Compound & Symmetry & Method & Result \\
\hline
MgZnHfO4 & Imma & PET-OMat-S+D3(BJ) (machine-learned potential) & lowest optical phonon frequency at Γ (imaginary shown as negative) 70.04 cm⁻¹; average lattice thermal conductivity at room temperature 10.14 W/m·K; orientation-averaged phonon thermal conductivity at room temperature for isotopically pure material 10.27 W/m·K \\
WMo2S5Se & P3m1 & r2SCAN meta-GGA & directional harmonic mean hole mass ⟨1/mh*⟩⁻¹ 0.853 mₑ \\